First-principles data

a-GaZnO (Ga:Zn = 2:1), H atom (neighbours Ga at 1.61 Å (which has 3 O), Ga at 1.75 Å (4 O); nearest O at 2.57 and 2.57 Å) at an O vacancy with one H 3.6 Å away (charge -1; as H on metal; the missing O was bonded to 2 Ga and 1 Zn; the metals nearest to the vacant site are Ga at 1.5 Å, Ga at 1.6 Å, Zn at 2.1 Å, Ga at 3.2 Å and Ga at 3.2 Å) / LAK on r²SCAN geometries (remark: such values missed their lab check, which had only other elements; a learned potential made the glass; metals trap two of the electrons; includes a lasting rearrangement of the glass) / nuclear quadrupole coupling constant C_Q of ²H: 0.092 MHz / EFG asymmetry parameter η: 0.25